First-principles data

DFT (r2SCAN) run on SiC (P6_3mc, #186), polytype 6H, shear plane (0001), shear direction [1-100], other σ_ij = 0 finished: shear-induced dilatation at 21% shear strain = -0.5 %, shear-induced dilatation at 24.5% shear strain = -0.7 %, shear-induced dilatation at 26.2% shear strain = -0.9 %, shear-induced dilatation at 26.7% shear strain = -1.0 %
ωB97M-V/C-PCM//B3LYP-D4 run on hydrolysis of the Si–O bond of Si(CH3)3-OH (a low-k organosilicate cluster model) in aqueous solution, direct reaction in pure water with 3 more waters included explicitly, no intermediate adduct (remark: this method missed its lab check) finished: effective activation Gibbs energy at 25 °C (maximum rise above the lowest preceding minimum, reactants included) = 161.6 kJ mol⁻¹, log10 of the per-bond transition state theory rate in s⁻¹ at 25 °C in pure H2O = -15.5
r2SCAN+rVV10//rev-vdW-DF2 run on AlI3 on Al/Ir-terminated IrAl(110) with 4.9 preadsorbed I atoms/nm², 1.02 nm² surface supercell (remark: the same calculation in rev-vdW-DF2 missed its lab check on clean surfaces; it may split as it lands) finished: adsorption energy relative to that on the clean surface (positive = destabilized) = 2.72 eV
rev-vdW-DF2//r2SCAN+rVV10 run on H-covered Si(001)-2×1 with unrebonded SB steps, reaction Si3H8(g) + H* → SiH3* + Si2H6(g) (exchange with a surface group; the molecule's Si atom gives one of its own H atoms to the leaving group, and takes the surface's) at a surface Si atom at a step's edge, surface cell area 4.73 nm² (remark: not checked against measurements) finished: forward barrier, highest climb from a minimum to a saddle point = 1.54 eV, back-reaction barrier (largest minimum-to-saddle climb) = 1.55 eV
PBEsol on r2SCAN+rVV10 geometries run on SrHfO3 perovskite with combined La_Sr and K_Sr substitution (1 and 1 per 8 f.u.), lowest-energy ordering sampled, stress-free Pm structure, pseudocubic axes labeled so that a ≤ b ≤ c (remark: this method missed its lab check) finished: aa component of the electronic dielectric tensor = 4.46, high-frequency dielectric constant along b = 4.48, electronic (ion-clamped) permittivity along c = 4.49
RPBE on r2SCAN geometries run on Ta2AlC (P6_3/mmc, #194), vacancy-mediated Cd diffusion, replacing aluminum, with an aluminum-site vacancy as its partner (remark: the same calculation in r2SCAN missed its lab check; diffusion in real samples may be far faster) finished: equilibrium-vacancy diffusion activation energy with μ_Al set to bulk Al = 3.39 eV
RPBE run on individual Fe adatom on the TiN(111) slab whose next-layer N sites are saturated with adsorbed NH (remark: the same calculation in r2SCAN+rVV10 missed its lab check on metal adatoms; an idealized termination) finished: adsorption energy relative to the free atom (negative = bound) = -2.319 eV
ωB97M-V/SMD//B3LYP-D4 run on the aqueous cleavage of the Ti-O bond of Ti(OH)3-OSi(OH)3 (a cluster model of a silicate of Ti) by H2O2 (keeping its O-O bond), 3 further explicit waters, etchant at 1 mol/L, a path on which the metal first binds the new group (remark: this method missed its lab check; includes the metal's uptake of water; the metal may hold too few waters; forms with a further bridge, which can be much lower, were left out) finished: ΔG of the reactant complex vs. separated reactants (25 °C) = 8.1 kJ mol⁻¹, G_rel of the 1st TS (forming Ti–O bond, 25 °C, zero at separated reactants) = 13.7 kJ mol⁻¹, ΔG of the first intermediate (bond unbroken, new non-aqua ligand on the metal) vs. separated reactants at 25 °C = 2.3 kJ mol⁻¹, ΔG(separated reactants → TS2) at 25 °C (H transfer) = 26.7 kJ mol⁻¹, ΔG(separated reactants → Int2) at 25 °C, with the bond still intact and a new ligand other than water on the metal = -13.1 kJ mol⁻¹, relative Gibbs energy of the third transition state (hydrogen transfer, 25 °C, separated reactants = 0) = -2.4 kJ mol⁻¹
r2SCAN on HSE06 geometries run on hafnon (HfSiO4), P(Si)–Y(Hf) complex, charge -1, spin 1/2, about C1 symmetry, nucleus: P with 4 O at 1.58 to 1.68 Å, part of the defect and with the most spin (remark: this charge is never the stable one; the isotropic part lacks core polarization) finished: isotropic ³¹P hyperfine coupling constant = 2841 MHz, anisotropic part of the ³¹P hyperfine tensor, (A∥ − a_iso)/2 = 132 MHz
r2SCAN+rVV10 run on bilayer of GaSe-type Ga2SSe (Se-Ga-Ga-S from the bottom) on SnS2 with its upper layer shifted 5/12 of the cell's long diagonal from AbC CaaC stacking, notation read upward, anions as capital letters, coherently strained to a shared lattice, AbC-AbbA at 1/3 (remark: not checked against measurements) finished: energy relative to AbC AbbA stacking = 7.82 meV per unit cell, vertical distance between the nearest atomic planes of adjacent layers = 3.259 angstrom, ΔV (top vacuum − bottom vacuum) = -172.7 mV
r2SCAN+rVV10 run on GeSe2 glass, reaction Ge-Se + HF → Ge-F + H-Se of one molecule with one Ge-Se bond, in the reactant complex for cleavage of one typical Ge–Se bond (length 2.38 Å, Ge–Se–Ge angle 80°, Ge center bound to 4 Se, departing Se to 2 Ge) (remark: a learned potential made the glass) finished: interatomic distance from the attacked Ge center to the leaving-group Se = 2.40 angstrom, Ge(attacked)–F(molecule) distance = 4.04 angstrom, separation between the incoming molecule's F and the transferred H = 0.95 angstrom, r(leaving Se···transferred H) = 2.24 angstrom
r2SCAN on r2SCAN+rVV10 geometries run on Al2SiO5 glass, one H2O molecule, at one cell's bottleneck, in a ring of 5 Al, 3 Si and 8 O atoms, centred 1.45 Å from the nearest atom of the undisturbed glass, closest contact H to O 1.65 Å (remark: not checked against measurements; a learned potential made the glass; bonds of the glass change; for the intact gas, which may also react with the glass; one of the path's saddles is unconfirmed, so the barrier may be too low; a lower path may be missing) finished: percolation barrier for permeation through the glass, measured from the free gas = 1.05 eV, bottleneck energy of the easiest diffusion path through the glass, relative to the most stable site = 2.05 eV
PW6B95-D3(BJ)//ωB97X-D3(BJ) run on homogeneous gas-phase silylation step RuCl4 + SiH2Cl2 → Ru(SiHCl2)Cl3 + HCl (remark: not checked against measurements; a ground state's spin is unsure; part of the path wasn't followed, so the barrier may be higher) finished: 298 K activation enthalpy for the singlet channel measured from the separated-reactant asymptote = 75.9 kJ mol⁻¹
DFT (r2SCAN) run on wz-ZnO(10-10) surface, modified from bare by replacing O with 2 F (0.7 nm⁻²), recoil ejection of ZnF from the surface, outward normal kick, whole ZnF moiety with shared ligands, anchored by 2 Zn-O, 1 Zn-F and 1 F-Zn bonds, Zn 1.36 Å below the highest atom, 1.34 nm² cell, 0 K (remark: not checked against measurements) finished: ΔE for removal of neutral ZnF to infinity (all atoms frozen) = 6.26 eV
DFT-PBEsol run on amorphous InGaZnO4 with 6.9 OH per nm², band of the Si-H stretch of SiH2 bonded to two O (the lower in wavenumber of 2 such; one mode per cell) at the reacting site after the step O-H* + O-SiH3* → (O)2SiH2* + H2 (earlier: SiH3(NiPr2) binds at O-H and loses NiPr2 as HNiPr2), 1.2 nm² cell (remark: not checked against measurements; one small patch, and a learned potential made the glass; the product may have lower forms; rough, from few k-points) finished: IR band intensity per simulation cell (sum over both field directions parallel to the surface) = 360 km/mol
hybrid DFT (HSE06) run on oxygen-vacancy–hydrogen complex near the interface of an amorphous ZrO2 film on amorphous Al2O3, 0.6 Å into the a-ZrO2 from interface 1 (remark: one site in one model; the passivant doesn't stay bonded at the defect; a nearby site is lower; a lower state of another sort isn't counted; includes a wider rearrangement of the stack; its depth differs with its charge; this method missed its lab check) finished: ε(+3/+1) − E_VBM, a-ZrO2 = 2.99 eV
r2SCAN on PBEsol geometries run on W (Im-3m, #229), random distribution of Zr on the W sublattice, 12.0 for every 100 atomic sites of the perfect crystal finished: approximate W share of the projected DOS at the Fermi level = 90 %, approximate Zr share of the projected DOS at the Fermi level = 10 %
optB86b-vdW on r2SCAN geometries run on TiB2 (P6/mmm), Sn migration by the vacancy mechanism, on Ti's site, paired with a vacancy of Ti (remark: not checked against measurements; an upper bound; activation energies built on it missed their lab check) finished: E_m in the (001) plane = 5.65 eV, upper bound on the migration barrier for three-dimensional diffusion = 8.81 eV, E_saddle,max (solute hops) − E_min (solute–vacancy pair) = 1.12 eV
r2SCAN molecular dynamics run on clean Ru(0001) surface, one impact of a neutral 75 eV Ar atom, normal incidence, impact line 0.77 Å from a top Ru atom and 1.30 Å from another Ru atom 2.0 Å below the top, slab at 0 K, at peak force on the projectile (remark: one trajectory, not a mean) finished: total force on the impinging particle = 137.5 eV/Å, internuclear distance between the projectile and the closest Ru atom = 1.31 angstrom, projectile depth d below the host's uppermost atom (d < 0 above it) = -0.93 angstrom, instantaneous projectile kinetic energy = 32.60 eV
RPBE on r2SCAN geometries run on RuAl (Pm-3m, #221), vacancy-mediated Ta diffusion, from substitutional Ta on the Ru sublattice plus an Ru vacancy, the most stable pair having Ta on an Al site (remark: not checked against measurements; the host rearranges differently round the pair and the lone vacancy) finished: E_b(solute–vacancy), with E_b > 0 for attraction = 0.67 eV
DFT (r2SCAN) run on amorphous InZnO_x (In/Zn = 1/3), Zn atom (with a share of the trapped electrons; neighbours O at 1.94 and 2.10 Å; H at 1.89 Å; nearest metal Zn at 2.47 Å; 1.53 Å from the defect) at an O vacancy holding one H (charge -1; as H on metal; the missing O was bonded to 1 In and 3 Zn; nearest metals Zn at 1.5 Å, Zn at 1.9 Å, In at 2.2 Å, Zn at 2.7 Å and Zn at 2.9 Å) (remark: such values missed their lab check; a learned potential made the glass; it may ionize in a larger cell; metals trap two of the electrons, and in HSE06 such forms are almost never as stable as charge +1) finished: zinc-67 quadrupolar coupling C_Q = -24.6 MHz, EFG asymmetry parameter η = 0.64
r2SCAN+rVV10 run on α-cristobalite SiO2(101) with 2.4 OSiMe3 and 2.4 OH per nm², band of the antisymmetric Si-C stretch of CH3 bonded to Si (mixed with the rock of CH3 bonded to Si; 3 modes per cell), 1.6 nm² cell (remark: one of several forms of this termination) finished: mean internuclear distance r of the bonds taking part in the stretch = 1.860 angstrom, Cartesian force constant of the bonded pair projected onto the bond axis = 15.2 eV/Å²
RPBE run on diffusion of the pair of substitutional As and a vacancy on Si sites along the coincidence interface of tetragonal MoSi2(110) with Ta-terminated WC-type TaN(0001), 4:9 heterointerface supercell, azimuthal angle 0.1°, misfit strain of 2.8% and 2.5% accommodated in TaN (remark: the same calculation in r2SCAN missed its lab check; an idealized interface) finished: segregation energy relative to the same defect in bulk MoSi2 (negative = favourable) = -1.22 eV
HSE06 ΔSCF on r2SCAN+rVV10 geometries run on hydroxylated α-Al2O3(0001), with 15.3 bridging OH per nm², O atom (bonded to C and Ti; accepting 2 H bonds from O; one of 4 alike) of intact adsorbed Ti(OMe)4, coverage 0.73 per nm² (remark: not checked against measurements) finished: core-level O 1s binding-energy shift (relative to O bonded to C and Ti in gaseous Ti(OMe)4) = -0.86 eV
r2SCAN+rVV10 run on SiH2I2 adsorbed on Si0.5Ge0.5(100) with OH on the Si and H on the Ge of each dimer, on alternate sides of the row, adsorbed without dissociation, 0.82/nm² (remark: not checked against measurements; one random arrangement of the alloy; at best metastable, as a reacted form is lower in r2SCAN+rVV10) finished: E_ad (negative values indicate attraction to the surface) = -0.55 eV
r2SCAN+rVV10 run on a shorted capacitor of wurtzite Al0.67Sc0.33N (0001) between Pt(111) electrodes, 8 cation planes thick, ordered alloy with zigzag chains of the rarer cation, fcc Pt strained to fit the film, abrupt single-domain model, polarized from bottom to top, with one N vacancy in the layer of cation plane 7 from the bottom, one per 55 Å², neutral cell, planes counted from the interface that the polarization points away from (remark: not checked against measurements) finished: local density of states at the Fermi energy in cation plane 1 = 0.020 per eV per cation, local density of states at the Fermi energy in cation plane 2 = 0.0028 per eV per cation, local density of states at the Fermi energy in cation plane 3 = 0.00033 per eV per cation, local density of states at the Fermi energy in cation plane 4 = 8.2e-05 per eV per cation, local density of states at the Fermi energy in cation plane 5 = 0.00017 per eV per cation, local density of states at the Fermi energy in cation plane 6 = 0.0011 per eV per cation
PBEsol on r2SCAN geometries run on NbAl3 (I4/mmm), dissolved Pd, rich limits set by the pure elements or spontaneous vacancies, ignoring other compounds (remark: the same calculation in r2SCAN missed its lab check) finished: Q (V_Al mechanism, equilibrium, Nb-rich, from the most stable site) = 3.92 eV, equilibrium activation energy for diffusion by the Al vacancy mechanism, relative to its most stable site (Al-rich limit) = 5.42 eV
PBEsol on HSE06 geometries run on monoclinic HfO2 (P21/c), Mg on Hf's site next to Ta on Hf's site, charge 0, spin 1/2, about C1 symmetry, nucleus: Ta with 7 O at 1.88 to 2.27 Å, part of the defect, 3.72 Å from the atom with the most spin (remark: transition-metal guests' couplings missed their lab check; this charge is never the stable one; the isotropic part lacks core polarization) finished: ¹⁸¹Ta anisotropic hyperfine parameter b (A∥ = a + 2b) = -0.21 MHz
HISS run on missing oxygen atom with 2 added fluorine atoms near the Si(001)/HfSiO4 interface, 0.4 Å from the upper (001) face of Si, interface 1, into amorphous HfSiO4 (remark: one site in one model; not checked against measurements) finished: energy released on binding 2 free F atoms at constant charge 0 = 10.42 eV, E_b relative to 2 isolated F atoms (E_b > 0 if bound), E_F at midgap of Si = 10.42 eV, binding energy of 2 F atoms with respect to free atoms, positive for bound, Fermi level at the Si conduction-band edge = 10.42 eV
r2SCAN+rVV10 + transition-state theory with a kT/h prefactor run on Ge_2Si≡Ge• defect near the interface of SiO2 on unstrained Si0.25Ge0.75(001), 0.5 Å into the Si0.25Ge0.75 from interface 2, total charge 0, reaction: Ge• + HF → Ge-F + H (remark: one path at one site in one model; a route with other bond changes is lower; not checked against measurements) finished: order of magnitude, log10(k/s⁻¹), of the forward rate with zero-point vibrational energy correction at 125 °C = -6.8, order of magnitude, log10(k/s⁻¹), of the forward rate with zero-point vibrational energy correction at 400 °C = 1.5, log10(k_rev/s⁻¹) with zero-point energy correction at 125 °C = 7.8, log10(k_rev/s⁻¹) with zero-point energy correction at 400 °C = 10.1
LAK on r2SCAN geometries run on amorphous InGaO_x (In/Ga = 2/1), In atom (bonded to 5 O; to 6 O without the defect; 2.47 Å from the defect) at an O vacancy (charge +2; the missing O was bonded to 4 In; nearest metals In at 2.3 Å, In at 2.3 Å, In at 2.5 Å, In at 2.7 Å and Ga at 3.8 Å) (remark: such values missed their lab check, which had only other elements; a learned potential made the glass) finished: ¹¹⁵In C_Q = 221 MHz
PBEsol on rescaled r2SCAN geometries run on Cu (Fm-3m, #225), brittle cleavage along a (100) sheet of Ge solutes occupying Cu lattice sites, 3.92 Ge atoms/nm² (1 per 4 primitive surface cells), charge-neutral supercell, cleaved between atomic layers 1.79 Å apart (remark: not checked against measurements) finished: W_sep(with Ge) − W_sep(pure) per Ge atom for rigid cleavage = -0.65 eV, maximum traction under rigid separation (estimated at the r2SCAN peak-traction opening) = 22.3 GPa, relative change in peak traction compared with the pure crystal, estimated at the r2SCAN peak opening = -10.6 %